First-principles data

RbAgHgSe2 [C2/m], cadmium incorporated on the silver sublattice, substitution level 1/6 by r2SCAN -> ΔE_sub -0.28 eV
Cu2AlTeSe2 [Cm], chlorine incorporated on the tellurium sublattice, substitution level 1/6 by LDA (remark: doubtful: it includes the strain energy of another functional's geometry) -> ΔE_sub -1.06 eV
monoclinic As2Se3 [P21/c], Bi substituting for Se (site 2 of 3), 1 in 24 by r2SCAN+rVV10 (remark: doubtful: it includes the strain energy of another functional's geometry) -> ΔE_sub 1.14 eV
ZrPd2Si2 [I4/mmm], arsenic incorporated on the silicon sublattice, substitution level 1/10 by r2SCAN -> ΔE_sub 0.57 eV
TiAu4 [C2/m], nickel incorporated on the gold sublattice, substitution level 1/24 by r2SCAN+rVV10 -> ΔE_sub -0.08 eV
Cu3BiSe4 [Pmn2_1], zinc incorporated on the copper sublattice (site 1 of 2), substitution level 1/12 by PET-OMAD-S (machine-learned potential) -> ΔE_sub -0.81 eV
CdInGaO4 [Cm], N substituting for O (next to 2 Cd, 1 Ga and 1 In), 1 in 16 by PBEsol -> ΔE_sub 4.45 eV
SrHf2N3 [C2/m], fluorine incorporated on the nitrogen sublattice (4-fold site), substitution level 1/15 by HSE06 (remark: doubtful: it includes the strain energy of another functional's geometry) -> ΔE_sub -0.48 eV
Lu2ScAlO6 [C2/m], yttrium incorporated on the scandium sublattice, substitution level 1/4 by r2SCAN+D3(BJ)-ATM -> ΔE_sub 1.12 eV
chalcopyrite ZnGeP2 [I-42d], arsenic incorporated on the zinc sublattice, substitution level 1/8 by HSE06 -> ΔE_sub 3.64 eV
stannite Cu2ZnGeS4 [I-42m], V substituting for Ge, 1 in 4 by r2SCAN+rVV10 (remark: doubtful: it includes the strain energy of another functional's geometry) -> ΔE_sub -1.39 eV
Cd5STe4 [Cm], As substituting for Te (site 4 of 4), 1 in 12 by PBEsol+D3(BJ) -> ΔE_sub 1.23 eV
Ba5SnGe2 [Fmmm], calcium incorporated on the barium sublattice (14-fold site), substitution level 1/20 by r2SCAN -> ΔE_sub 0.02 eV
SrAg8Ga4 [P-1], indium incorporated on the silver sublattice (10-fold site), substitution level 1/16 by LDA (remark: doubtful: it includes the strain energy of another functional's geometry) -> ΔE_sub 0.25 eV
B2 RuAl [Pm-3m], lithium incorporated on the aluminum sublattice, substitution level 1/16 by r2SCAN+SOC -> ΔE_sub 2.70 eV
NbAs2 [C2/m], zirconium incorporated on the niobium sublattice, substitution level 1/16 by rev-vdW-DF2 (remark: doubtful: it includes the strain energy of another functional's geometry) -> ΔE_sub -0.51 eV
Ti4Ni2O [Fd-3m], S substituting for O, 1 in 4 by HSE06 (remark: doubtful) -> ΔE_sub 3.85 eV
stannite Cu2HgSnSe4, silver incorporated on the copper sublattice, substitution level 1/8 by PBEsol -> ΔE_sub 0.24 eV
Ti2Ta [P21/m], Hf substituting for Ti (site 1 of 8), 1 in 32 by r2SCAN+SOC (remark: doubtful: it includes the strain energy of another functional's geometry) -> ΔE_sub 0.05 eV
Ti3Cu2Ga [P4/mmm], Al substituting for Ga, 1 in 4 by LDA (remark: doubtful: it includes the strain energy of another functional's geometry) -> ΔE_sub 0.20 eV
WPt2 [Immm], Ag substituting for W, 1 in 9 by N12 (remark: doubtful) -> ΔE_sub 1.63 eV
Y2Sc2GaN5 [R3m], zirconium incorporated on the scandium sublattice (site 2 of 2), substitution level 1/6 by r2SCAN+rVV10 (remark: doubtful: it includes the strain energy of another functional's geometry) -> ΔE_sub -0.16 eV
Ga4N3As [Cm], magnesium incorporated on the gallium sublattice (next to 3 N), substitution level 1/16 by PBEsol -> ΔE_sub -0.56 eV
BaNb2O6 [Pbam], ruthenium incorporated on the niobium sublattice, substitution level 1/8 by PBEsol -> ΔE_sub 6.97 eV
TiAu9 [C2/m], indium incorporated on the gold sublattice (site 2 of 5), substitution level 1/27 by PBEsol -> ΔE_sub -0.51 eV
Si5C [Cmc2_1], nitrogen incorporated on the carbon sublattice, substitution level 1/6 by OFR2 (remark: doubtful: it includes the strain energy of another functional's geometry) -> ΔE_sub -1.21 eV
TaPd [P4/nmm], Al substituting for Pd, 1 in 16 by MACE-MPA-0 (machine-learned potential) -> ΔE_sub 0.28 eV
Ba2SrCa [Cm], zirconium incorporated on the calcium sublattice, substitution level 1/9 by PET-OMat-S (machine-learned potential) -> ΔE_sub 2.13 eV
SrAg2GaGe [I4mm], zinc incorporated on the silver sublattice, substitution level 1/10 by r2SCAN+SOC (remark: doubtful: it includes the strain energy of another functional's geometry) -> ΔE_sub -0.26 eV
Sc5HfCu4 [P4/mmm], zirconium incorporated on the hafnium sublattice, substitution level 1/4 by r2SCAN -> ΔE_sub -0.11 eV
Ni5Cu3In4 [P2/m], germanium incorporated on the indium sublattice (next to 3 Cu and 7 Ni), substitution level 1/8 by LDA (remark: doubtful: it includes the strain energy of another functional's geometry) -> ΔE_sub -0.99 eV
Nb5As4 [I4/m], tantalum incorporated on the niobium sublattice (12-fold site), substitution level 1/15 by MACE-MPA-0 (machine-learned potential) -> ΔE_sub 0.14 eV